Calculated properties

| Crystal | Space group | System | Functional | Calculated largest energy gap near the Fermi level [eV] | Total spin moment m_s of the cell [μ_B] | Largest on-site spin moment [μ_B] | max. abs. orbital moment on a single atom [μ_B] |
|---|---|---|---|---|---|---|---|
| ordered AlP0.25As0.75 | I-42m | neutral antisite aluminum on the arsenic sublattice (site 2 of 2), 64-atom cell | HSE06+SOC | 0.354 | 1.998 | 0.165 | 0.079 |